Simulation summary

formula  symmetry  method  result
CaV2O6  C2/m  r2SCAN+rVV10  lowest optical vibration 101 cm⁻¹; highest vibration at Γ, with the longitudinal shift 1044 cm⁻¹; total width of the hyperbolic ranges 677 cm⁻¹
TiO(C2O4)  Imm2  r2SCAN+rVV10  lowest optical vibration 176 cm⁻¹; highest vibration at Γ, with the longitudinal shift 1791 cm⁻¹; total width of the hyperbolic ranges 719 cm⁻¹; lowest polar vibration 213 cm⁻¹
NaSc(CN2)2  P2/m  r2SCAN+rVV10  lowest optical vibration 129 cm⁻¹; highest vibration at Γ, with the longitudinal shift 2249 cm⁻¹; total width of the hyperbolic ranges 480 cm⁻¹
Tl2BeCl4  Pnma  r2SCAN+rVV10  lowest optical vibration 21 cm⁻¹; highest vibration at Γ, with the longitudinal shift 584 cm⁻¹; total width of the hyperbolic ranges 115 cm⁻¹; lowest polar vibration 23 cm⁻¹
Ba4PtSe3  R-3m  r2SCAN+rVV10  lowest optical vibration 44 cm⁻¹; highest vibration at Γ, with the longitudinal shift 176 cm⁻¹
ZnBe2Cl6  Ibam  r2SCAN+rVV10  lowest optical vibration 44 cm⁻¹; highest vibration at Γ, with the longitudinal shift 671 cm⁻¹; total width of the hyperbolic ranges 159 cm⁻¹; lowest polar vibration 175 cm⁻¹
TlPb2BiTe4  Cmmm  r2SCAN+rVV10  lowest optical vibration 25 cm⁻¹; highest vibration at Γ, with the longitudinal shift 125 cm⁻¹
NaBBr4  Cmcm  r2SCAN+rVV10  lowest optical vibration -12 cm⁻¹; highest vibration at Γ, with the longitudinal shift 631 cm⁻¹
BN  Amm2  r2SCAN+D4  lowest optical vibration 314 cm⁻¹; highest vibration at Γ, with the longitudinal shift 1601 cm⁻¹; total width of the hyperbolic ranges 452 cm⁻¹
CsBa2I4Cl  I4/mcm  r2SCAN+rVV10  lowest optical vibration 28 cm⁻¹; top vibration frequency 144 cm⁻¹
RbTh2PdAs3  P-6m2  r2SCAN+rVV10  lowest optical vibration -33 cm⁻¹; highest vibration at Γ, with the longitudinal shift 210 cm⁻¹
PbI2  I4_1/amd  r2SCAN+rVV10  lowest optical vibration 28 cm⁻¹; top vibration frequency 126 cm⁻¹
RbAlSi2Te6  P1  r2SCAN+rVV10  lowest optical vibration 42 cm⁻¹; highest vibration at Γ, with the longitudinal shift 390 cm⁻¹; frequency of Rb in step with its own copies 52 cm⁻¹
Ra2LaI2Br5  P2_1/m  r2SCAN+rVV10  lowest optical vibration 25 cm⁻¹; top vibration frequency 157 cm⁻¹
KNaAl2Te4  I-4  r2SCAN+rVV10  lowest optical vibration 38 cm⁻¹; highest vibration at Γ, with the longitudinal shift 356 cm⁻¹; frequency of Na in step with its own copies 114 cm⁻¹
BaICl  Pnma  r2SCAN+rVV10  lowest optical vibration 52 cm⁻¹; top vibration frequency 198 cm⁻¹